VScC2 (#166) by PET-MAD-S 1.6 (machine-learned potential) => volume per atom 10.5 Å³ per atom
NiPtGeSi(100) slab (#31), d_slab = 7.1 Å by DFT (PBE) => electronic density of states near the Fermi level (within about 0.2 eV) 0.456 states/eV per atom
palladium, slab model of the (10-10) surface, roughly 14 Å in thickness, outermost Pd sites occupied by Ru by r2SCAN meta-GGA => net magnetization 0.79 μB per atom
TaCrTe4 (#31), freestanding sheet, 2-layer-thick film by r2SCAN+rVV10 => workfunction 4.77 eV
GeSb2SeTe3, neutral antisite Ge on the Se sublattice in a sheet, 28-site supercell, all Δμ = 0 relative to the elemental phases by MACE-MPA-0 (machine-learned potential) => E_f 1.35 eV
Co3Ir2(001) slab (#71), d_slab = 19.4 Å by r2SCAN meta-GGA => electronic density of states near the Fermi level (within about 0.2 eV) 1.112 states/eV per atom, spin polarization around the Fermi energy -35.62 %, maximum site-projected spin moment 2.078 μB
Sc2InGaO6 (R3), Sn substituting for Ga, 1 in 4 by DFT (PBEsol) => substitutional energy 1.99 eV
Al5Nb (#182) by DFT (PBE) (remark: doubtful) => electronic density of states near the Fermi level (within about 0.4 eV) 0.505 states/eV per atom
Janus PtSSe, freestanding sheet, 3-layer-thick film by PBE+D3(BJ) (remark: doubtful) => workfunction 5.61 eV
ordered Hf0.75Zr0.25TeS0.25Se0.75 (#8) by r2SCAN+D3(BJ) => density 6.935 g/cm3, mean distance to the closest neighbouring atom 2.706 Å, length of lattice vector a 27.01 Å, lattice parameter b 3.846 Å, unit cell dimension c 6.648 Å, β (conventional cell) 102.9 degrees
MgInAlO4 (R3m), (11-20) surface, 8.2 Å film by DFT (PBEsol) => electron affinity χ 3.87 eV
InGa2As2Sb (Cm), Ge substituting for Ga, under -1% of biaxial strain in the (001) plane (on the ordered crystal's own axes), 1 in 10 by DFT (PBEsol) (remark: doubtful) => substitutional energy 0.91 eV